First-principles data

compound & case & theory & mean distance between bonded iron and carbon atoms [Å] & shortest N···H contact between neighbouring molecules [Å] & shortest C···H contact between neighbouring molecules [Å] & shortest O···N contact between neighbouring molecules [Å] \\
\hline
solid Fe(C10H16NO)(C5H5) (C10H16NO has SMILES CC([c-]1ccc(CO)c1)N(C)C) & molecular crystal, space group P212121, 4 formula units per primitive cell & rev-vdW-DF2 & 2.035 & 1.84 & 2.60 & 2.83 \\